Simulation summary

formula  symmetry  case  method  remark  result
O₆Si₂Zr  C2/c, No. 15  Zrᵢ  r²SCAN with HSE06 band edges  -  transition level (4+/3+) above E_v 2.77 eV; transition level (4+/3+) below E_c 4.01 eV; triple donor level (3+/2+) above E_v 3.87 eV; triple donor level (3+/2+) below E_c 2.92 eV; double donor level (2+/+) above E_v 4.74 eV; double donor level (2+/+) below E_c 2.04 eV
InAlCl4  Pnma  (001) surface, ending in 2 Cl over In, Al and Cl  r²SCAN+rVV10  -  change in distance of the outermost Cl atoms from the slab midplane on relaxation -0.13 Å
MgGaO(BO3)  Pnma  (001) surface, ending in half a plane of O over Ga, from the bulk band edges  DFT-r2SCAN  -  ionization potential 7.96 eV
TbPS₄ (terbium thiophosphate)  I4₁/acd, No. 142  (213) surface plane, top layer S (out of PS), then 2 S (out of Tb₂S₂), S, 2 S, 2 Tb (out of Tb₂S₂), P (out of PS) and P₃S₃, from the bulk band edges  DFT-HSE06  4f levels left out  conduction band minimum below the vacuum level 3.93 eV
GeSe₃Si  C2/m, No. 12  Al_Si, under the most favorable growth conditions for the defect  r²SCAN+rVV10 with HSE06 band edges  further charges may be stable  E_form (E_F at midgap) -0.19 eV
MgB2C2  Cmce  V on Mg's site, site 8d at 0.15 0 0  r²SCAN with HSE06 band edges  -  ZPL of the conduction-band-to-defect transition (initial charge state +1) 1.43 eV; reorganization energy for electron capture by the q = +1 defect 0.19 eV; ⟨ħω⟩ (e⁻ capture, initial q = +1) 77 meV; lower limit of the Huang-Rhys parameter for electron capture at q = +1 2.4; classical energy barrier to non-radiative electron capture by the defect in charge state +1 2.07 eV; PL peak position for radiative electron capture by the +1 charge state 1.24 eV
zircon-type hafnium silicate  -  V_Si-V_O  DFT-HSE06  the host may rearrange around v_O–v_Si(-4); v_O–v_Si(-4) may not be converged; v_O–v_Si can rearrange into a lower defect  net magnetic moment of the defect with charge -4 0 μ_B
(010) BaCr₁₀S₁₆ surface  P1̄, No. 2  top layer 2 S, then BaCr₂, from the bulk band edges  DFT-HSE06  -  ionization potential 6.70 eV
ordered Mg₀.₅Zn₀.₅O  Pmc2₁, No. 26  Hᵢ  DFT-HSE06  further charges may be stable  transition level (+/-) above E_v 3.71 eV; transition level (+/-) below E_c 0.15 eV
chalcopyrite cadmium germanium phosphide  -  V_Cd, under the most favorable growth conditions for the defect  r²SCAN with HSE06 band edges  -  formation energy at the VBM for charge state +2 1.86 eV; formation energy at the VBM for charge state +1 2.15 eV; formation energy at the VBM for charge state -1 2.95 eV; formation energy at the VBM for charge state -2 3.18 eV
Al₂GeN₄Zn  I4̄2m, No. 121  V_N  r²SCAN with HSE06 band edges  -  triple donor level (3+/2+) above E_v 0.37 eV; triple donor level (3+/2+) below E_c 3.86 eV; double donor level (2+/+) above E_v 0.55 eV; double donor level (2+/+) below E_c 3.68 eV; donor level (+/0) above E_v 3.42 eV; donor level (+/0) below E_c 0.81 eV
BS₃Tl₃  P2₁/m, No. 11  S_Tl, 4f position, fractional coordinates 0.28, 0.55, 0.67  DFT-HSE06  further charges may be stable  donor level (+/0) above E_v 1.16 eV; donor level (+/0) below E_c 0.60 eV
Ac3Si2S8I  C2/c  F on S's site, site 8f at 0.07 0.15 0.54, in the growth that favours it most  r²SCAN+rVV10 with HSE06 band edges  -  E_form (E_F at midgap) 0.98 eV
ZrMo₂O₈ (zirconium molybdate)  C2/m, No. 12  Nb_Mo  r²SCAN+rVV10 with HSE06 band edges  -  number of unpaired spins in charge state +3 0.00; number of unpaired spins in charge state +2 1; number of unpaired spins in charge state +1 0.00; number of unpaired spins in charge state -1 0.00
β-gallium oxide  C2/m, No. 12  Hᵢ-V_Ga  DFT-HSE06  the host may rearrange around v_Ga–H_i(+1); v_Ga–H_i can rearrange into a lower defect  transition level (+/-) above E_v 1.53 eV; transition level (+/-) below E_c 2.66 eV
W₀.₀₅₇Mo₀.₉₄₃Se₂  R3m, No. 160  random solid solution  r²SCAN+rVV10  -  alloy mixing energy E_mix -0.3 meV/atom; regular-solution interaction parameter -0.017 eV per shared site; mass per unit volume 6.93 g cm⁻³; relative volume deviation from Vegard's law 0.1 %